DFT-LDA run on monoclinic CdGe2Cl6 (C2/m, No. 12) finished: lowest zone-center optical phonon frequency (negative if imaginary) = 37.41 1/cm
HSE06 hybrid DFT run on cubic GaCuAuMg (F-43m, No. 216) finished: lowest zone-center optical phonon frequency (negative if imaginary) = 79.93 1/cm